DFT results

At the DFT-PBEsol level, Mn5Fe2Pt7 (P4/mmm) (remark: not the ground state) shows a density of states N(E) averaged over approximately EF ± 0.4 eV of 0.787 states/eV per atom, a spin polarisation near the Fermi level of -21.85 %, an elastic constant C11 of 189.0 GPa, an elastic constant C12 of 242.3 GPa, an elastic constant C13 of 150.8 GPa and an elastic constant C33 of 296.9 GPa.
According to MACE-MPA-0 (machine-learned potential), Sr2IrCd2 (C2/m) has a GH of 15.51 GPa, a polycrystalline Young's modulus (Hill) of 40.48 GPa, a νH of 0.305, a polycrystalline P-wave velocity of 2.858 km s⁻¹, a vt (polycrystal) of 1.515 km s⁻¹ and a Debye temperature from elastic constants of 163.9 K.
According to DFT-PBEsol, Mo4Pd5Pt3 (C2) has a density of states N(E) averaged over approximately EF ± 0.4 eV of 0.627 states/eV per atom.
At the DFT (LDA) level, Ta3W2Mo (Cmmm) shows a density of states N(E) averaged over approximately EF ± 0.4 eV of 0.720 states/eV per atom.
According to DFT (r2SCAN), In3N2P (Cmc21) has a conduction-band effective mass of 0.05 m0.
At the DFT-PBEsol level, AgFe2SbTe4 (I-42m) (remark: not the ground state) shows a magnetic moment of 0.71 μ_B/atom.
According to SCAN, Rh4Co2In2BC (I4/mmm) has a density of states N(E) averaged over approximately EF ± 0.2 eV of 0.464 states/eV per atom, a spin polarisation near the Fermi level of -20.90 % and a largest atomic spin magnetic moment of 1.438 μB.
At the WC level, δ′-niobium nitride (1.5 GPa, relaxed from the NiAs prototype) shows a computed band gap of 0.00 eV. In experiments on NbN (δ, cubic, Fm-3m) at ambient pressure, the band gap is 0 eV (a metal, no gap).
According to rMGGAC, Ag2MgI4 (Cmmm) has a conduction-band effective mass of 0.30 m0.
At the DFT-PBEsol level, Si3Ge4 (C2/m) shows a harmonic average of the effective mass of holes over crystal directions of 0.131 m0.
According to optB88-vdW, InMoIr2 (P4/mmm) has a computed band gap of 0.00 eV.
At the r2SCAN+D3(BJ) level, ordered TiS1.5Te0.5 (P3m1) shows a density of states N(E) averaged over approximately EF ± 0.2 eV of 0.324 states/eV per atom.
At the DFT (r2SCAN) level, InB3NP3 (Pm) (pressure: 12 GPa) shows a density of states N(E) averaged over approximately EF ± 0.2 eV of 0.207 states/eV per atom.
At the DFT-PBEsol level, Zn3SbI3 (Pm) shows a lowest zone-centre optic mode frequency (negative when imaginary) of 30.01 cm-1.
At the MACE-MPA-0 (machine-learned potential) level, Sc4YN5 (I4/m) shows a GH of 147.1 GPa, a polycrystalline Young's modulus (Hill) of 345.7 GPa, an elastic constant C11 of 365.9 GPa, an elastic constant C12 of 79.12 GPa, an elastic constant C13 of 88.33 GPa and an elastic constant C33 of 352.9 GPa.
According to DFT-PBEsol, ZrMnO4 (P21/c) (pressure: 1.5 GPa) has an average volume per atom of 10.7 Å3/atom.
According to DFT-PBEsol, Ga4AlBP4Sb2 (Cm) has a harmonic average of the effective mass of holes over crystal directions of 0.181 m0.
According to HSEsol, Gd3S2F4 (I4/mmm) has a density of states N(E) averaged over approximately EF ± 0.2 eV of 0.159 states/eV per atom, a spin polarisation near the Fermi level of 54.15 % and a largest atomic spin magnetic moment of 7.024 μB.
According to DFT-PBEsol, LaCoAs (I41md) has a density of states N(E) averaged over approximately EF ± 0.2 eV of 1.002 states/eV per atom, a GH of 40.64 GPa, a polycrystalline Young's modulus (Hill) of 108.8 GPa, an elastic constant C11 of 158.5 GPa, an elastic constant C12 of 81.31 GPa and an elastic constant C13 of 89.50 GPa.
According to r2SCAN+D3(BJ), C7H8S (P21) (at 6 GPa) (remark: doubtful) has a conduction-band effective mass of 1.60 m0.
At the DFT-PBEsol level, V5Co6Si (Cmmm) shows a computed band gap of 0.00 eV.
At the DFT-PBEsol level, EuCuSF (P4/nmm) (uniaxial [001] strain of +2%, laterally clamped) shows a largest atomic spin magnetic moment of 6.619 μB, a strain-induced change in total energy of 1.797 meV/atom and a uniaxial stress (tension positive) of 2.260 GPa.
According to r2SCAN+SOC, Nb4AlSn (I422) has an average volume per atom of 18.6 Å3/atom.
According to TPSS, Cs2Na2ZrSe4 (C222) (remark: doubtful: it includes the strain energy of another functional's geometry) has a formation enthalpy of -1.33 eV/atom.
According to DFT-PBEsol, FeCo (R-3m) has a D_calc of 8.875 g cm⁻³, an average nearest-neighbor distance ⟨dNN⟩ of 2.473 Å, a cell parameter a of 2.480 Å, a unit-cell parameter c of 12.10 Å and a Co-site bond length averaged over the 12 nearest neighbours of 2.476 Å. When FeCo (wairauite, Pm-3m) is measured, the density is 8.2 g/cm³.
According to DFT (r2SCAN), diiron silicide (P-3m1) (non-spin-polarized) has a density of states N(E) averaged over approximately EF ± 0.4 eV of 1.099 states/eV per atom.
According to DFT (LDA), InAsO4 (P21/c) has a harmonic average of the effective mass of holes over crystal directions of 1.601 m0.
At the DFT-PBEsol level, Sc3CP (Cmcm) shows a density of states N(E) averaged over approximately EF ± 0.2 eV of 0.836 states/eV per atom, a GH of 71.34 GPa, a polycrystalline Young's modulus (Hill) of 177.6 GPa, a νH of 0.245, a polycrystalline P-wave velocity of 7.587 km s⁻¹ and a vt (polycrystal) of 4.411 km s⁻¹.
According to DFT (r2SCAN), AuCu5 (Pmmn) (-0.75% uniaxial strain along [001]) has a density of states N(E) averaged over approximately EF ± 0.4 eV of 0.287 states/eV per atom, a strain-induced change in total energy of 0.171 meV/atom and a uniaxial stress (tension positive) of -1.208 GPa.
At the DFT-PBEsol level, an isolated sheet of SnPbSe2 (in the SnHgSe2 lattice) (remark: doubtful) shows a CBM depth below vacuum of 5.11 eV.
At the hybrid DFT (HSE06) level, MgCd6S7 (R3m) shows an average volume per atom of 25.1 Å3/atom.
At the HSE06+D3 level, beta-indium monoselenide (P63/mmc) shows an average volume per atom of 30.2 Å3/atom.